First-principles data

compound & symmetry & case & theory & remark & D(E) averaged from about 0.2 eV below to about 0.2 eV above EF [states/eV per atom] \\
\hline
AgCu₄Ni & Cm, monoclinic & (010) surface plane, 5.5 Å film & PBE & doubtful & 0.461 \\